{"formula": "In2AlN3", "sg": "P3m1", "case": "substitutional Cd impurity at the Al site (Cd_Al), 1-in-4 replacement", "xc": "PBEsol", "remark": "doubtful", "total spin magnetic moment of the cell [μB]": 0.422, "maximum site-projected spin moment [μB]": 0.054}
{"formula": "Cs2Na2PBr", "sg": "P4mm", "case": "Pb substituting for Na, 12.5% Pb", "xc": "AM05", "total spin magnetic moment of the cell [μB]": 0.999, "maximum site-projected spin moment [μB]": 0.366}
{"formula": "ordered Mg0.75Zn0.25O", "sg": "R-3m", "case": "neutral missing Mg atom (v_Mg) (site 1 of 2), calculated in a cell of 32 atoms", "xc": "PBE", "total spin magnetic moment of the cell [μB]": 2.001, "maximum site-projected spin moment [μB]": 0.246}
{"formula": "MgTa2O6 (magnesium ditantalate)", "sg": "Pmn2_1", "case": "substitutional N impurity at the O site (N_O) (site 4 of 4), 1-in-24 replacement", "xc": "WC", "total spin magnetic moment of the cell [μB]": 1, "maximum site-projected spin moment [μB]": 0.723}